Computed values

triclinic FeFrO6Sn2 (P-1) was studied in r2SCAN+U, where its mass density equals 5.43 g/cm³.

cubic barium cerate was studied in r2SCAN meta-GGA, where its mass density equals 6.16 g/cm³, its formation energy with respect to competing phases equals 48 meV/atom and its crystal binding energy relative to isolated atoms equals 6.29 eV per atom. In the lab, BaCeO3 (tetragonal) shows a density of 6.363 g/cm³.

tetragonal Cl4CrCu (P4/mbm) was studied in r2SCAN+U, where its mass density equals 2.33 g/cm³ and its formation energy with respect to competing phases equals 292 meV/atom.

hexagonal GaNiSc (P-62m) was studied in r2SCAN meta-GGA, where its mass density equals 6.26 g/cm³, its formation energy with respect to competing phases equals 9 meV/atom, its crystal binding energy relative to isolated atoms equals 4.51 eV per atom and its density of states at the Fermi energy equals 0.80 per eV per atom.

BaSn2O2(OH)2 (P21/m) was studied in r2SCAN+rVV10, where its mass density equals 4.99 g/cm³, its formation energy with respect to competing phases equals 30 meV/atom and its crystal binding energy relative to isolated atoms equals 4.56 eV per atom.

tetragonal Cs2H4Mg (I4/mmm) was studied in r2SCAN meta-GGA, where its mass density equals 2.62 g/cm³, its formation energy with respect to competing phases equals 146 meV/atom and its crystal binding energy relative to isolated atoms equals 1.96 eV per atom.

Within r2SCAN meta-GGA, tetragonal CrH4Sc (P4/mmm) is found to have a mass density of 3.59 g/cm³, a formation energy with respect to competing phases of 41 meV/atom, a crystal binding energy relative to isolated atoms of 3.17 eV per atom and a density of states at the Fermi energy of 0.17 per eV per atom.

monoclinic CoSeSi (P21/c) was studied in r2SCAN meta-GGA, where its mass density equals 6.21 g/cm³, its formation energy with respect to competing phases equals 216 meV/atom and its crystal binding energy relative to isolated atoms equals 4.22 eV per atom.

trigonal Cl2Sr2Te (P-3m1) was studied in r2SCAN meta-GGA, where its mass density equals 3.85 g/cm³, its formation energy with respect to competing phases equals 10 meV/atom and its crystal binding energy relative to isolated atoms equals 4.21 eV per atom.

orthorhombic BaO5Y3 (Cmcm) was studied in DFT (PBE), where its mass density equals 5.69 g/cm³, its formation energy with respect to competing phases equals 121 meV/atom, its crystal binding energy relative to isolated atoms equals 6.49 eV per atom and its density of states at the Fermi energy equals 0.17 per eV per atom.

Within r2SCAN meta-GGA, monoclinic Ba2LaO6Ru (C2/m) is found to have a mass density of 6.47 g/cm³, a formation energy with respect to competing phases of -31 meV/atom and a crystal binding energy relative to isolated atoms of 5.79 eV per atom.

cubic CaI3Tl (Pm-3m) was studied in r2SCAN+rVV10, where its mass density equals 4.73 g/cm³, its formation energy with respect to competing phases equals 144 meV/atom and its crystal binding energy relative to isolated atoms equals 3.05 eV per atom.